Formula & Symmetry & Theory & Result \\
\hline
ZrTi2O5 & P21/c & r2SCAN+U & volumetric mass density 4.95 g/cm³; energy above the lowest-energy combination of other phases 23 meV per atom \\
Cu2 S4 Zn3 & P-4m2 & r2SCAN+rVV10 & volumetric mass density 4.74 g/cm³; energy above the lowest-energy combination of other phases 75 meV per atom; cohesive energy per atom 3.49 eV per atom \\
La2MgGeO6 & Cc & DFT (r2SCAN) & volumetric mass density 6.61 g/cm³; energy above the lowest-energy combination of other phases 45 meV per atom; cohesive energy per atom 6.11 eV per atom \\
Cd1 Ni1 Zn1 & Imma & r2SCAN+rVV10 & volumetric mass density 9.18 g/cm³; energy above the lowest-energy combination of other phases 58 meV per atom; cohesive energy per atom 2.76 eV per atom; total density of states (TDOS) at E$_{F}$ 0.40 per eV per atom \\